Computed values

## MgAu2In (Pmmn)
r2SCAN meta-GGA results
resistivity times mean free path along worst axis: 12.0 ×10⁻¹⁶ Ω m²

## LaSc₅Zn₄ (P4/mmm)
r2SCAN meta-GGA results
resistivity times mean free path along worst axis: 34.9 ×10⁻¹⁶ Ω m²

## BaCuSi₂Zn (I4̄m2)
r2SCAN meta-GGA results
resistivity times mean free path along worst axis: 17.4 ×10⁻¹⁶ Ω m²

## AuBaCuGe₂ (I4̄m2)
r2SCAN meta-GGA results
resistivity times mean free path along worst axis: 16.0 ×10⁻¹⁶ Ω m²

## PdSSe (C2/m)
r2SCAN meta-GGA results
resistivity times mean free path along worst axis: 538 ×10⁻¹⁶ Ω m²

## AsC₂Hf₃ (P6₃/mmc)
r2SCAN meta-GGA results
resistivity times mean free path along worst axis: 63.2 ×10⁻¹⁶ Ω m²

## CuNi₂Sc₃Zn₃ (P6̄2m)
r2SCAN meta-GGA results
resistivity times mean free path along worst axis: 14.0 ×10⁻¹⁶ Ω m²

## Au₁₀BaLa (Pmmm)
r2SCAN meta-GGA results
resistivity times mean free path along worst axis: 23.4 ×10⁻¹⁶ Ω m²

## Bi₂InTi₅ (I4/mcm)
r2SCAN meta-GGA results
resistivity times mean free path along worst axis: 48.0 ×10⁻¹⁶ Ω m²

## Y8GeSe3S4 (R-3m)
r2SCAN meta-GGA results
resistivity times mean free path along worst axis: 27.1 ×10⁻¹⁶ Ω m²

## HfMn₈Mo₃ (P3m1)
r2SCAN meta-GGA results
resistivity times mean free path along worst axis: 50.0 ×10⁻¹⁶ Ω m²

## GaThZn₃ (I4mm)
r2SCAN meta-GGA results
resistivity times mean free path along worst axis: 17.0 ×10⁻¹⁶ Ω m²

## GeNi₈Si₂ (Immm)
r2SCAN meta-GGA results
resistivity times mean free path along worst axis: 21.2 ×10⁻¹⁶ Ω m²

## Al₃La₃RhSi₂ (P6̄2m)
r2SCAN meta-GGA results
resistivity times mean free path along worst axis: 42.5 ×10⁻¹⁶ Ω m²

## Ir₃Rh₂V₃ (Immm)
r2SCAN meta-GGA results
resistivity times mean free path along worst axis: 13.0 ×10⁻¹⁶ Ω m²
spin polarisation of current: 6 %

## Hf₂SbSe₂ (R3̄m)
r²SCAN+rVV10 results
resistivity times mean free path along worst axis: 345 ×10⁻¹⁶ Ω m²

## La3Pd2Ag3 (Cmcm)
r2SCAN meta-GGA results
resistivity times mean free path along worst axis: 42.7 ×10⁻¹⁶ Ω m²

## PS₂SiY₄ (P2/m)
r2SCAN meta-GGA results
resistivity times mean free path along worst axis: 26.5 ×10⁻¹⁶ Ω m²

## PdPtSr₂ (P2₁/m)
r2SCAN meta-GGA results
resistivity times mean free path along worst axis: 116 ×10⁻¹⁶ Ω m²

## CuPd₂Pt₂ (Immm)
r2SCAN meta-GGA results
resistivity times mean free path along worst axis: 15.4 ×10⁻¹⁶ Ω m²
spin polarisation of current: 18 %

## Co₂MoZn (P4/mmm)
r2SCAN meta-GGA results
resistivity times mean free path along worst axis: 20.5 ×10⁻¹⁶ Ω m²

## In₄NbTi₅ (P4/mmm)
r2SCAN meta-GGA results
resistivity times mean free path along worst axis: 186 ×10⁻¹⁶ Ω m²
spin polarisation of current: -11 %

## Ni₂Pd₂Pt₅ (C2/m)
r2SCAN meta-GGA results
resistivity times mean free path along worst axis: 12.5 ×10⁻¹⁶ Ω m²
spin polarisation of current: 7 %

## Hf₃Sb₂Zr₂ (C2/m)
r2SCAN meta-GGA results
resistivity times mean free path along worst axis: 24.5 ×10⁻¹⁶ Ω m²